Simulation summary

| compound | symmetry | system | method | result |
|---|---|---|---|---|
| CuMgScS3 | R3m | - | HSE06 | calculated least direct gap 1.78 eV; density 3.45 g/cm³ |
| VRe$_{2}$Mn | Fm$\bar{3}$m | - | r2SCAN | energy of formation -0.14 eV/atom |
| BaZn(CO$_{3}$)$_{2}$ | I$\bar{4}$2d | - | r2SCAN | net moment 0.00 μB/atom |
| Be$_{2}$BPN$_{4}$ | Pmn2$_{1}$ | - | r2SCAN | net moment 0.00 μB/atom |
| CsNO$_{3}$ | R$\bar{3}$m | without spin polarization | r²SCAN+rVV10 | calculated band gap 3.63 eV |
| CsCrCl3 | Pbcn | - | r²SCAN+rVV10 | energy of formation -1.88 eV/atom |
| NaVCl3 | P6322 | - | PBE | calculated least direct gap 1.68 eV |
| LiFe2NbO6 | R3 | - | r²SCAN+U | largest atomic moment 3.93 μB; magnetisation 0.00 T; lead of parallel spins over the best other order -125 meV per magnetic atom |
| K$_{2}$PbCl$_{6}$ | P2$_{1}$/c | - | r2SCAN | energy of formation -1.54 eV/atom |
| Os$_{3}$Al$_{4}$Si | P4/mmm | - | r2SCAN | bulk modulus 226 GPa |
| LiAl(PO4)(OH) | P-1 | - | HSE06 | calculated band gap 8.01 eV |
| VFeNi$_{6}$ | Fm$\bar{3}$m | - | r²SCAN+rVV10 | volume 10.8 Å³/atom |
| CdCl2-type CoCl2 | R-3m | transition: Néel | r²SCAN+U+rVV10 fit to orders, mean field | mean-field Néel temperature by the fit to orders 35 K |
| KGdTe$_{4}$ | P4/nbm | - | r²SCAN+rVV10 | energy of formation -1.10 eV/atom |
| LiWIr$_{2}$ | Fm$\bar{3}$m | - | r2SCAN | density 17.13 g/cm³; cohesive energy 6.16 eV/atom; states at Fermi level 0.69 per eV per atom |
| CsSr$_{2}$Br$_{5}$ | I4/mcm | - | r²SCAN+rVV10 | density 4.35 g/cm³; cohesive energy 3.85 eV/atom |